First-principles data

With MACE-MPA-0 (machine-learned potential), we obtain for tetragonal Sc2InN3 (P4/mmm) ([001] axis strained uniaxially by +1.5%) a strain energy of 2.103 meV/atom and a σ_uniaxial (tensile > 0) of 3.630 GPa.
With PET-MAD-S 1.6 (machine-learned potential), we obtain for Si5C3Ge2 (Imm2) a ΔE_f of 0.11 eV atom⁻¹.
Calculations on cubic Ni3ZnN (Pm-3m) with GGA-PBE yield a near-Fermi-level density of states (DOS, window half-width ≈ 0.2 eV) of 0.674 states/eV per atom.
Calculations on B2 CoAl (Pm-3m) with WC yield a near-Fermi-level density of states (DOS, window half-width ≈ 0.2 eV) of 0.420 states/eV per atom and an average Fermi velocity of 3.200 10⁵ m/s.
With r²SCAN, we obtain for orthorhombic Ti2CN (Pmmn) a d_max from N to its first coordination shell of 2.165 angstrom.
With GGA-PBE, we obtain for orthorhombic Ba3LaBi2 (Immm) (remark: without LO-TO splitting) a maximum zone-center phonon frequency (no LO-TO splitting) of 98 cm⁻¹.
Experiment gives NaF (Fm-3m) a formation enthalpy of -571 kJ/mol, or -2.96 eV/atom (298 K). With PET-MAD-S 1.6 (machine-learned potential), we obtain for rock-salt sodium fluoride (Fm-3m) a ΔE_f of -2.97 eV atom⁻¹.
Calculations on orthorhombic ordered Co2In0.5Al0.5B2 (Cmmm) with GGA-PBEsol yield an atomic volume of 9.5 Å³ per atom.
With GGA-PBE, we obtain for tetragonal ordered Hg0.5Zn0.5Te (P-4m2) (remark: doubtful: the gap is so narrow that the bands may be crossed or inverted) a theoretical minimum vertical band gap of 0.038 eV.
With GGA-PBEsol, we obtain for tetragonal Ba2SrTi3O9 (P4mm) (+0.8% equibiaxial strain in (001)) an effective mass of electrons of 0.58 m_0.
Calculations on trigonal LuY2Ni3Sb3 (P3m1) ([11-20] axis strained uniaxially by +1%) with GGA-PBE yield a strain energy of 0.844 meV/atom and a σ_uniaxial (tensile > 0) of 1.333 GPa.
With GGA-PBE, we obtain for orthorhombic In2AlP2As (Imm2) (uniaxial strain ∥ [010]: -3%, transverse dimensions constant) an effective mass of electrons of 0.09 m_0.